{"formula": "NaBiHf₂O₆", "sg": "#44", "case": "+2% uniaxial deformation along [001]", "xc": "PBEsol", "ΔE vs. the undeformed cell [meV per atom]": 2.833, "σ (uniaxial, tension positive) [GPa]": 3.438}
{"formula": "CaPAs", "sg": "#11", "xc": "PBEsol", "highest zone-center phonon frequency of the computed cell [cm^-1]": 394.3}
{"formula": "YAlB", "sg": "#63", "xc": "r²SCAN", "crystallographic density D_x [g/cm^3]": 3.963, "average nearest-neighbor distance [Å]": 2.278, "lattice parameter a [Å]": 3.775, "unit cell dimension b [Å]": 11.02, "c lattice constant [Å]": 5.106, "mean distance between the boron site and the 2 closest atoms [Å]": 2.138}
{"formula": "MoPt2-type CrNi₂", "sg": "#71", "xc": "r²SCAN", "remark": "without LO-TO splitting", "top zone-centre optical mode [cm^-1]": 289}
{"formula": "Au3Cu5", "sg": "Cmmm", "xc": "vdW-DF-cx", "remark": "doubtful: it includes the strain energy of another functional's geometry", "ΔE_f [eV per atom]": -0.05}
{"formula": "RbLiCaTe₂", "sg": "#119", "xc": "optPBE-vdW", "atomic volume [Å³ per atom]": 37.2}
{"formula": "Si₂CGe", "sg": "#115", "case": "-1.5% uniaxial deformation along [100]", "xc": "r²SCAN", "frequency of the lowest Γ-point optical mode (negative values denote imaginary frequencies) [cm^-1]": 92.50}
{"formula": "K₃BAs₂", "sg": "#15", "xc": "r2SCAN+D3(BJ)-ATM", "highest zone-center phonon frequency of the computed cell [cm^-1]": 1003}